Ba3As14 (011) deposited on Sb2TeSe2 (0001) | r2SCAN+rVV10 | work of separation (WoS) 0.169 J m-2 | shortest interatomic distance across the interface 3.06 Å
LaSF (001) deposited on CoAsS (010) | r2SCAN+rVV10 | work of separation (WoS) 1.24 J m-2 | shortest interatomic distance across the interface 2.47 Å | dipole-induced potential shift at the interface -0.645 eV
Pnma LaAsTe(001) on R-3m YOF(0001) | r2SCAN+rVV10 | work of separation (WoS) 0.536 J m-2 | shortest interatomic distance across the interface 2.38 Å | dipole-induced potential shift at the interface 0.961 eV
P63/mmc SrAgP(0001) on P63/mmc BN(0001) | r2SCAN+rVV10 | work of separation (WoS) 0.374 J m-2 | shortest interatomic distance across the interface 3.09 Å | dipole-induced potential shift at the interface 0.417 eV
Nb (110) deposited on CaAgAs (10-10), coincidence cell 2 | r2SCAN+rVV10 (remark: this method failed a lab check: work of separation) | work of separation (WoS) 2.66 J m-2
InGaSb2 (112) [zincblende (110)] deposited on ZrSiO4 (110) | r2SCAN+rVV10 | work of separation (WoS) 0.426 J m-2 | shortest interatomic distance across the interface 2.06 Å | dipole-induced potential shift at the interface 0.0223 eV
Ni2B (101) deposited on Cu (111), coincidence cell 2 | r2SCAN+rVV10 | work of separation (WoS) 3.59 J m-2 | shortest interatomic distance across the interface 2.06 Å | contact potential across the interface 0.00697 eV
rhombohedral Ga2O3 (10-11) deposited on rhombohedral Al2O3 (01-12), coincidence cell 3 | r2SCAN+rVV10 | work of separation (WoS) 2.04 J m-2 | shortest interatomic distance across the interface 1.82 Å | dipole-induced potential shift at the interface 0.603 eV
Hf3Si2 (110) deposited on tetragonal ZrO2 (101), coincidence cell 3 | r2SCAN+rVV10 (remark: this method failed a lab check: work of separation) | work of separation (WoS) 2.38 J m-2
Ba4As2O (101) deposited on AlGaN2 (010) [wurtzite (10-10)], coincidence cell 2 | r2SCAN+rVV10 | work of separation (WoS) 1.54 J m-2 | shortest interatomic distance across the interface 2.53 Å | dipole-induced potential shift at the interface -2.66 eV
Ti5Te4 (110) deposited on Au (100) | r2SCAN+rVV10 | work of separation (WoS) 1.46 J m-2 | shortest interatomic distance across the interface 2.71 Å | contact potential across the interface -1.45 eV
I4/mmm Bi2O2Se(112) on Pnma Ca2GeO4(100) | r2SCAN+rVV10 | work of separation (WoS) 1.36 J m-2 | shortest interatomic distance across the interface 2.29 Å | dipole-induced potential shift at the interface 1.58 eV
Na (100) deposited on Gd2BiO2 (001) | r2SCAN+rVV10 | work of separation (WoS) 1.43 J m-2 | shortest interatomic distance across the interface 3.21 Å | contact potential across the interface -2.46 eV
Mg (10-10) deposited on ScGe (111) | r2SCAN+rVV10 | work of separation (WoS) 1.43 J m-2 | shortest interatomic distance across the interface 2.64 Å | contact potential across the interface -0.530 eV
ScNi2 (111) deposited on La2O2Se (0001) | r2SCAN+rVV10 (remark: this method failed a lab check: work of separation) | work of separation (WoS) 1.63 J m-2
Cr (100) deposited on In4Se3 (010) | r2SCAN+rVV10 (remark: this method failed a lab check: work of separation) | work of separation (WoS) 1.86 J m-2